DFT results

crystal & space group & system & method & result \\
\hline
monoclinic ZrO$_2$ & P2$_1$/c, no. 14 & nearest-neighbor Si$_{Zr}$–V$_{O}$ pair, charge +2, on the O site with 4 Zr at 2.15 to 2.27 Å and the O site with 3 Zr at 2.05 to 2.16 Å, atom: Zr with 6 O at 2.02 to 2.24 Å, 2.2 Å from the defect & DFT-r2SCAN & Bader charge of Zr (ground state) 2.63 e; change in the Bader charge of Zr (from the perfect crystal) -0.03 e \\
bare α-Al$_2$O$_3$ (0001) substrate & - & Zr atom (bonded to 4 N, and to 3 O of the surface) of intact adsorbed Zr(NEtMe)4, θ = 0.73 nm⁻² & r²SCAN on r²SCAN+rVV10 geometries & Bader charge of Zr (ground state) 2.48 e; Bader charge of Zr (with the core hole, counting its charge) 2.36 e; adsorbate's gain of Bader electrons with the core hole (which overstates the charge transfer) 0.31 \\
quartz (SiO$_2$) & P3$_2$21, no. 154 & nearest-neighbor Zr$_{Si}$–Li$_{i}$ pair, charge +1, atom: Zr with 4 O at 1.91 to 1.99 Å, part of the defect & DFT-r2SCAN & Bader charge of Zr (ground state) 2.63 e \\
Si(100)-2×1 surface saturated with H–Si–Si–OH dimers, all oriented the same way within a row & - & Zr atom (bonded to 4 Cl, and to 2 O of the surface) of intact adsorbed ZrCl4, θ = 0.85 nm⁻² & r²SCAN on r²SCAN+rVV10 geometries & Bader charge of Zr (ground state) 2.43 e \\
HfZrO4 & Pc & C on O's site next to a vacancy of O, polar orthorhombic phase, Hf and Zr in alternate (001) planes, charge 0, on the O site with 2 Zr at 2.03 to 2.16 Å and 1 Hf at 2.13 Å and the O site with 2 Zr at 2.04 to 2.16 Å and 1 Hf at 2.13 Å, atom: Zr with 1 C at 2.11 Å and 5 O at 2.12 to 2.22 Å, 2.1 Å from the defect & DFT-r2SCAN & Bader charge of Zr (ground state) 2.44 e; change in the Bader charge of Zr (from the perfect crystal) -0.23 e \\
pristine CoSi$_2$(111) terminated by a complete Si–Co–Si triple layer & - & Zr atom (bonded to 4 N, and to 3 Co of the surface) of intact adsorbed Zr(NMe2)4, θ = 0.91 nm⁻² & r²SCAN on r²SCAN+rVV10 geometries & Bader charge of Zr (ground state) 2.12 e; Bader charge of Zr (with the core hole, counting its charge) 1.78 e; adsorbate's gain of Bader electrons with the core hole (which overstates the charge transfer) 1.12 \\
TiN & Fm$\bar{3}$m, no. 225 & Zr_Ti at the unstable stacking fault along the 1/2[1$\bar{1}$0] slip path on (110) & DFT-r2SCAN & Bader charge of Zr (on the site nearest the fault plane) 1.99 e; distance from Zr to its nearest atom (on the site nearest the fault plane) 2.067 Å; Bader charge of Zr (far from the fault) 2.09 e; distance from Zr to its nearest atom (far from the fault) 2.172 Å; relaxation volume (far from the fault) 5.9 Å³ \\